Simulation summary

PBEsol run on Pd4Se in P-421c, #114, uniaxial strain ∥ [001]: +1.2% (remark: without LO-TO splitting) finished: highest zone-center phonon = 230 cm-1
PBEsol run on YScIn2N4 in I4/mmm, at 4 GPa (remark: without LO-TO splitting) finished: highest zone-center phonon = 498 cm-1
HSE06 run on Al4LaY in F-43m, #216 (remark: without LO-TO splitting) finished: highest zone-center phonon = 353 cm-1
r2SCAN run on In3Ga in Pm-3m (remark: without LO-TO splitting) finished: highest zone-center phonon = 114 cm-1